Calculated properties

CsCl-type MnHg in Pm-3m | DFT-PBE | density of states within about 0.4 eV of the Fermi level: 0.612 states/eV per atom | highest zone-centre vibration of the computed cell: 156.2 cm⁻¹ | largest spin moment on one atom: 3.819 μB; vs experiment: ordered moment 3.7 μB (powder, for Mn, neutron diffraction)
cubic Zn3As2 in Pn-3m, at 1.5 GPa | LAK (remark: doubtful) | density of states within about 0.2 eV of the Fermi level: 0.106 states/eV per atom
Zn2InAl3O8 in R-3m, at 4 GPa | WC | theoretical smallest direct gap: 2.968 eV
Ag3Cu3Sn2 in Pm | PET-OMAD-S (machine-learned potential) | volume: 16.0 Å³/atom
zabuyelite (Li2CO3) in C2/c, -2.25% biaxial strain in the (100) plane, other dimensions held | DFT-PBE | energy relative to the unstrained cell: 5.024 meV/atom | mean in-plane stress, positive in tension: -3.096 GPa
rhombohedral Al4Cd in R-3m | DFT-PBEsol | density of states within about 0.2 eV of the Fermi level: 0.429 states/eV per atom
ordered WSe1.5S0.5, two-dimensional structure, +0.5% biaxial strain in its plane | DFT-PBE (remark: doubtful) | ionization energy: 5.39 eV
ScIn2GaO6 in R-3, R-3 order with 100% unlike pairs | DFT-PBE | energy of formation: -2.08 eV/atom
MgZnO2 in Cm | DFT-PBEsol | energy of formation: -2.10 eV/atom
orthorhombic ordered Cd0.2Mg0.8S0.2Se0.8 in Imm2 | PBEsol+U | theoretical band gap: 2.05 eV
trigonal SnSi5 in P3m1 | PET-OMat-S (machine-learned potential) | volume: 22.7 Å³/atom
TlSe-type InTlTe2 in I4/mcm, -1% biaxial strain in the (110) plane | DFT (LDA) | energy relative to the unstrained cell: 1.452 meV/atom | mean in-plane stress, positive in tension: -0.725 GPa
LiAu3 in Pm-3m | WC | density of states within about 0.2 eV of the Fermi level: 0.292 states/eV per atom | mean Fermi velocity: 7.464 10⁵ m/s
B2 ZnY | DFT-r2SCAN | density of states within about 0.2 eV of the Fermi level: 0.888 states/eV per atom | mean Fermi velocity: 3.917 10⁵ m/s
Zn3HgSe4 in R3m | DFT (LDA) | energy of formation: -0.54 eV/atom
ZnNi2O4 in Fd-3m | DFT-PBEsol | density: 6.035 g/cm³ | mean distance to the nearest neighbour: 1.939 Å | lattice constant a: 8.159 Å | shortest distance from Ni to another atom: 1.936 Å
monoclinic ordered MoS1.75Se0.25 in Cm, -0.8% biaxial strain in the (100) plane | GFN1-xTB (tight binding) (remark: doubtful: it relaxed to a cell whose proportions differ from the given one's by over 8%) | energy relative to the unstrained cell: 1.351 meV/atom | mean in-plane stress, positive in tension: -1.512 GPa
trigonal Sc3C2I in P-3m1 | GW (G0W0@PBE) | theoretical smallest direct gap: 1.134 eV
hexagonal diamond Si in P63/mmc | DFT (LDA) | lowest optical phonon at the zone centre (negative if imaginary): 95.20 cm⁻¹
alpha-cristobalite GeO2 in P41212 | DFT (LDA) | lowest optical phonon at the zone centre (negative if imaginary): 84.56 cm⁻¹
monoclinic ordered NiGe0.5Si0.5 in P2_1/m, -1% uniaxial strain along [010] | DFT-PBE | density of states within about 0.2 eV of the Fermi level: 0.322 states/eV per atom | energy relative to the unstrained cell: 0.420 meV/atom | uniaxial stress, positive in tension: -1.094 GPa
MnFePtNi in P3m1 | MACE-MPA-0 (machine-learned potential) | lowest optical phonon at the zone centre (negative if imaginary): 64.76 cm⁻¹
cubic ordered Ge0.5Si0.5O2 in F-43m, on the lattice of ZrSiO4 | GW (G0W0@PBE) | theoretical band gap: 3.84 eV
tetragonal HfSiC2 in P-4m2 | SevenNet-l3i5 (machine-learned potential) (remark: doubtful: it relaxed to a cell whose proportions differ from the given one's by over 8%) | volume: 13.0 Å³/atom